Computed values

[r²SCAN] monolayer CuInP2Se6 in the CuInP2S6 structure, under +1% biaxial strain, relaxed from a polar initial structure, polarization up (remark: not checked against measurements): VBM energy with the top-side vacuum level set to zero = -5.698 eV, conduction-band minimum (CBM) measured from the upper-surface vacuum level = -4.382 eV
[r²SCAN] a-InGaZnO (In:Ga:Zn = 4:1:1), Ga atom (with a share of the trapped electrons; neighbours O at 1.88, 1.89 and 1.90 Å; nearest metal In at 2.73 Å; 1.61 Å from the defect) at an O vacancy (charge 0; the missing O was bonded to 2 In and 1 Ga; nearest metals Ga at 1.6 Å, In at 1.8 Å, In at 2.5 Å, In at 3.3 Å and In at 3.5 Å) (remark: such values missed their lab check; a learned potential made the glass): ⁷¹Ga C_Q = 9.7 MHz, quadrupolar asymmetry parameter ηQ = 0.47
[r2SCAN+rVV10] pyridine adsorbed on Ge(111), with one H on each top Ge atom, associative (non-dissociative) adsorption at 0.80 nm⁻² (remark: not checked against measurements): adsorption energy (negative if bound) = -0.30 eV
[PBEsol] hydroxylated monoclinic HfO2(-111) with terminal and bridging OH densities of 2.3 and 2.3 nm⁻² respectively, band of the O-H stretch of OH bonded to two Hf (one mode per cell) at the reacting site after the step O-H* + RuCp2 → O-Ru(C5H5)* + CpH, supercell cross-section 1.3 nm² (remark: the product may have lower forms): average bond length for the stretching mode = 0.975 angstrom
[HSE06-D3(BJ) on r2SCAN+rVV10 geometries] one HCl molecule on free-standing monolayer h-BN with a triangular 16-atom hole (ten B and six N) whose 12 rim atoms are replaced by O, the relaxed defect's two sides differ, and one is called the upper (remark: r2SCAN+rVV10 missed its lab check on the few such cases measured): adsorption energy in the physisorption well on the upper side, negative if bound = -0.290 eV
[rev-vdW-DF2] bare Ag(111), ordered monolayer of C6H6O (R-OH → RO* + ½ H2, R = phenyl), 3.97 molecules per nm², 2 per cell: ⟨N_bonds⟩ (molecule–surface) = 3 per molecule, mean bonding distance between oxygen in the molecule and silver in the surface = 2.33 angstrom, C(molecule)–Ag(surface) bond length = 2.68 angstrom
[PBEsol] hexagonal Co (P6_3/mmc), brittle cleavage along a (0001) sheet of Pt solutes occupying Co lattice sites, platinum sheet concentration 4.78/nm², equivalent to 1 in every 4 primitive planar cells, neutral supercell, split at an interlayer distance of 1.98 Å: energy per unit area to pull the two half-crystals rigidly apart by 0.25 Å = 0.416 J/m^2, energy per unit area to pull the two half-crystals rigidly apart by 0.45 Å = 1.055 J/m^2, energy per unit area to pull the two half-crystals rigidly apart by 0.52 Å = 1.298 J/m^2, energy per unit area to pull the two half-crystals rigidly apart by 0.65 Å = 1.742 J/m^2, energy per unit area to pull the two half-crystals rigidly apart by 0.9 Å = 2.520 J/m^2, energy per unit area to pull the two half-crystals rigidly apart by 1.4 Å = 3.638 J/m^2
[PBEsol ΔSCF on r2SCAN+rVV10 geometries] hydroxylated bixbyite Y2O3(111), with 3.1 bridging OH per nm², C atom (in C5HF6O2; bonded to O and 2 C; one of 2 alike) of reacted hexafluoroacetylacetone (enol) (split into C5HF6O2 (on Y) and H (on O)), coverage 0.52 per nm² (remark: its lab check passed, but had no case like this; other products may be lower; less sure, as electrons probably drifted into a level that the hole pulls down): C 1s core ionization energy (relative to the vacuum level of the surface with no adsorbate, calibrated using one experimental peak) = 291.67 eV
[r2SCAN-D4//ωB97X-D3(BJ)] gas-phase dissociative electron attachment e⁻ + Ru(CO)(tBu-dad) → Ru(CO) + tBu-dad⁻, tBu-dad: 1,4-di-tert-butyl-1,4-diazabutadiene (remark: not checked against measurements; a ground state's spin is unsure): thermodynamic energy threshold E_thr at 0 K = 2.63 eV
[rev-vdW-DF2 on r2SCAN+rVV10 geometries] amorphous Na2Si2O5, reaction Na-O + H2 → Na-H + H-O of one molecule with one Na-O bond, at one 2.23 Å bond picked as typical, with the attacked Na bonded to 5 O, and the leaving O to 1 Si and 3 Na at angles of 97°, 97° and 134° to the bond (remark: the same calculation in r2SCAN+rVV10 missed its lab check on reaction energies; a learned potential made the glass; other bonds change too; the search is unsure in glasses with a metal; the attacked bond doesn't fully break): ΔrE relative to the infinitely separated molecule and glass, negative if exoergic = 1.57 eV
[optB88-vdW//rev-vdW-DF2] CH3CH2I* → CH3CHI* + H* on Rh(111) precovered with 9.9 F/nm², cell cross-section 1.01 nm^2 (remark: the same calculation in rev-vdW-DF2 missed its lab check on clean surfaces' barriers): intrinsic activation energy of the surface step, from the adsorbed reactant = 0.90 eV
[r²SCAN] tetragonal HfO4Si (I4_1/amd), (Y_Hf + P_Si) complex, defect charge of 0 (remark: such values missed their lab check): initial-state chemical shift of the O 1s binding energy with respect to the defect-free host, averaged over 2 atoms located 1.3 Å from the center of the defect = 0.68 eV, initial-state chemical shift of the O 1s binding energy with respect to the defect-free host, averaged over 2 atoms located 2.4 Å from the center of the defect = -0.48 eV, initial-state chemical shift of the O 1s binding energy with respect to the defect-free host, averaged over 2 atoms located 2.8 Å from the center of the defect = 0.92 eV, initial-state chemical shift of the O 1s binding energy with respect to the defect-free host, averaged over 2 atoms located 2.9 Å from the center of the defect = -0.40 eV, initial-state chemical shift of the O 1s binding energy with respect to the defect-free host, averaged over 2 atoms located 3.7 Å from the center of the defect = -0.36 eV, defect-induced change in the 2p binding energy of one silicon atom 4.5 Å from the center of the defect (initial-state model, relative to the perfect crystal) = -0.25 eV
[r2SCAN+rVV10] MoCl5 adsorbed on bare β-Ga2O3(010), coverage 0.73 per nm², intact (remark: partly dissociated, with a bond stretched by over 18%; the gap nearly closes, so it's sensitive to the cell and method; the surface is metastable, as it has a lower form; at best metastable, as a reacted form is lower in r2SCAN+rVV10; a bond of the surface opens): adsorbate charge state from Bader charge analysis (net charge, electron gain negative) = -0.22 e, vacuum level shift upon adsorption = -0.05 eV, size of the Hirshfeld-partitioned spin moment on the adsorbed species = 1.03 μ_B
[LAK on r2SCAN geometries] a-InGaZnO (In:Ga:Zn = 5:1:6), O atom (bonded to 2 In and 2 Zn at 2.02 to 2.23 Å), quenched, defect-free, sample ID 5 (remark: such values missed their lab check; a learned potential made the glass): NQCC C_Q for ¹⁷O = 2.75 MHz
[r²SCAN] a-In-Zn-O (cation ratio In:Zn = 1:1), O atom (bonded to 1 In and 3 Zn; 3.55 Å from the defect) at interstitial H (charge +1; as a hydroxyl; nearest metals Zn at 2.5 Å, Zn at 2.5 Å, Zn at 2.5 Å, In at 2.7 Å and In at 2.8 Å) (remark: such values missed their lab check; a learned potential made the glass; includes a lasting rearrangement of the glass): NQCC C_Q for ¹⁷O = 1.65 MHz, quadrupolar asymmetry parameter ηQ = 0.77
[LDA] perovskite BaZrO3 with 1 Sc for Zr and 1 interstitial H in 8 formula units, lowest arrangement found, stress-free, space group Pm, pseudocubic axes a ≤ b ≤ c, single domain at 0 K and fixed strain (remark: the same calculation in r2SCAN+rVV10 missed its lab check): ⟨εs⟩ = 43.4, εs along a = 41.7, static permittivity in the b direction = 47.1, static k value in the c direction = 41.4